Computed values

## reaction Ti(N(CH3)2)Cl* → Ti(N(CH3)2)* + Cl* on N/Ti-terminated TiN(100)
rev-vdW-DF2 results
remark: this method missed its lab check
E_a from the adsorbed reactant: 1.60 eV

## TaI* + * → Ta* + I* on Si-terminated TaSi₂(10-12), with * a surface site
optB88-vdW//rev-vdW-DF2 results
remark: the same calculation in rev-vdW-DF2 missed its lab check; the surface itself rearranges
E_a from the adsorbed reactant: 1.46 eV

## the reaction MoO(NH)(OH)Cl2* → MoO(OH)Cl2* + NH* on Mo/N-terminated β-Mo2N(001)
optB88-vdW//rev-vdW-DF2 results
remark: the same calculation in rev-vdW-DF2 missed its lab check; a lower path, on which other bonds change too, may exist; a much lower path may exist
E_a from the adsorbed reactant: 1.44 eV

## CH₃CO(a) → CH₃(a) + CO(a) on the iridium (111) surface
r2SCAN+rVV10//rev-vdW-DF2 results
remark: the same calculation in rev-vdW-DF2 missed its lab check
E_a from the adsorbed reactant: 1.39 eV

## CHNH* dissociation to CNH* + H* at the (10-15) surface of ruthenium
r2SCAN+rVV10//rev-vdW-DF2 results
remark: the same calculation in rev-vdW-DF2 missed its lab check
E_a from the adsorbed reactant: 0.13 eV

## reaction Rh(cod)(Cp)* → Rh(cod)* + (Cp)* on Rh(211), cod: 1,5-cyclooctadiene
rev-vdW-DF2 results
remark: this method missed its lab check
E_a from the adsorbed reactant: 0.24 eV
E_TS − E(gas-phase reactant): -2.93 eV

## reaction Ni(iPr-amd)* → Ni(CH3CH(CH3)NC(CH3)NC(CH3)CH3)* + H* on Al/Ni-terminated NiAl(110), iPr-amd: N,N'-diisopropylacetamidinate
RPBE//rev-vdW-DF2 results
E_a from the adsorbed reactant: 1.29 eV

## F–H bond scission of HF* to F* + H* over the Si termination of tetragonal MoSi₂(112)
rev-vdW-DF2 results
remark: this method missed its lab check; the surface itself rearranges
E_a from the adsorbed reactant: 0.35 eV
E_TS − E(gas-phase reactant): 0.08 eV

## the reaction Ir(CH2CHCH2)3* → Ir(CH2CHCH2)2* + CH2CHCH2* on Si-terminated IrSi(011) (axes b < a < c)
r2SCAN+rVV10//rev-vdW-DF2 results
remark: the same calculation in rev-vdW-DF2 missed its lab check; the barrier may be far too high, as the path may not begin at the reactant's lowest pose; DFT didn't follow the whole path
E_a from the adsorbed reactant: 0.71 eV
E_TS − E(gas-phase reactant): -1.92 eV

## bond-breaking step MoOCl₄* → MoOCl₃* + Cl* on hydrogen-precovered molybdenum (321), 10.8 H nm⁻², 1.11 nm² cell
rev-vdW-DF2 results
remark: this method missed its lab check on clean surfaces' barriers; it may split as it lands
E_a from the adsorbed reactant: 0.00 eV

## the reaction CH3CHNCH3* → CH3CNCH3* + H* on Al/Rh-terminated RhAl(110)
rev-vdW-DF2 results
remark: this method missed its lab check
E_a from the adsorbed reactant: 0.18 eV
E_TS − E(gas-phase reactant): -0.98 eV

## the reaction cod* → cyclo[CH2CH2CHCHCH2CHCHCH]* + H* on Al-terminated θ-CuAl2(001), cod: 1,5-cyclooctadiene
rev-vdW-DF2 results
remark: this method missed its lab check
E_a from the adsorbed reactant: 1.15 eV
E_TS − E(gas-phase reactant): -0.14 eV

## CH₃CHCH_ad → CH₃CCH_ad + H_ad on TiSi₂(021) (C49 phase, Si termination, axes b > c > a)
RPBE//rev-vdW-DF2 results
E_a from the adsorbed reactant: 1.20 eV

## Al(CH₃)₂Cl(a) → Al(CH₃)Cl(a) + CH₃(a) on the nickel (111) surface
r2SCAN+rVV10//rev-vdW-DF2 results
remark: the same calculation in rev-vdW-DF2 missed its lab check; a bond is so stretched that an adsorbate may be little more than its pieces; a pose with a barely broken bond is lower; it probably has a faster way to split; the top lies below the separated reactants or products
E_a from the adsorbed reactant: -0.03 eV

## Al(CH₃)₃* → Al(CH₃)₂* + CH₃* reaction on aluminum-terminated γ-TiAl(110)
rev-vdW-DF2 results
remark: this method missed its lab check; the top lies below the separated reactants or products
E_a from the adsorbed reactant: 0.03 eV
E_TS − E(gas-phase reactant): -0.95 eV

## dissociation of adsorbed SiClF₃ into adsorbed SiClF₂ and adsorbed F on the Ru/Si-terminated (110) surface of CsCl-type RuSi
r2SCAN+rVV10//rev-vdW-DF2 results
remark: the same calculation in rev-vdW-DF2 missed its lab check; the saddle is mainly another motion than the bond's breaking
E_a from the adsorbed reactant: 0.96 eV
E_TS − E(gas-phase reactant): 0.63 eV